Computed values

Q: What does PBE+D3(BJ) give for PbCdI4 (P3m1, No. 156)?
A: The lattice constant a is 4.365 Å, the unit-cell parameter c is 13.95 Å, the crystallographic density D_x is 5.966 g cm⁻³ and the average distance from each atom to its closest neighbor is 3.120 Å.

Task: estimate the DFT (PBEsol) result for AgCrSeTe (R3m, No. 160) (under biaxial strain of -1.5% in the (0001) plane).
Answer: lattice constant a 4.239 Å, unit-cell parameter c 20.04 Å, crystallographic density D_x 5.855 g cm⁻³, average distance from each atom to its closest neighbor 2.444 Å, shortest center-to-vertex distance in the Te coordination polyhedron 2.621 Å and longest Te–neighbour distance in the first coordination sphere 2.759 Å